DFT results

- NbVO5 (space group Cc), Cl substituting for O (site 5 of 5), 1 in 20: GGA-PBEsol total magnetization of the cell 1 Bohr magnetons
- Pb2SnI6 (space group P-3m1), Te atom occupying an I lattice site (site 1 of 3), 1 out of 24: LDA total magnetization of the cell 0.996 Bohr magnetons, maximum local spin moment 0.212 Bohr magnetons
- Tl2SiF6 (space group Fm-3m), Pb atom occupying a Tl lattice site, 1 out of 8: GGA-PBEsol total magnetization of the cell 0.999 Bohr magnetons, maximum local spin moment 0.311 Bohr magnetons
- CdPtF6 (space group R-3), neutral antisite Cd on the Pt sublattice, supercell of 32 atoms: LDA (remark: doubtful) total magnetization of the cell 0.000 Bohr magnetons, maximum local spin moment 0.000 Bohr magnetons
- YScInN3 (space group I4mm), neutral N vacancy (next to 1 In, 4 Sc and 1 Y), 30-atom cell: vdW-DF-cx (remark: doubtful) total magnetization of the cell 0.147 Bohr magnetons, maximum local spin moment 0.025 Bohr magnetons
- InGa3Te2Se2 (space group P3m1), Pb atom occupying a Ga lattice site (site 2 of 3), 1 out of 12: PBE+D3(BJ) (remark: doubtful: the moment doesn't fit the electron count, so bands are partly filled on this k-mesh) total magnetization of the cell 0.556 Bohr magnetons, maximum local spin moment 0.070 Bohr magnetons
- Hf2S3Se (space group P3m1), neutral Se vacancy, supercell of 24 atoms: r2SCAN+D3(BJ)-ATM total magnetization of the cell 0.000 Bohr magnetons, maximum local spin moment 0.000 Bohr magnetons
- KBBF (KBe2BO3F2) (space group R32), Si substituting for B, 1 in 4: TPSS total magnetization of the cell 1 Bohr magnetons, maximum local spin moment 0.260 Bohr magnetons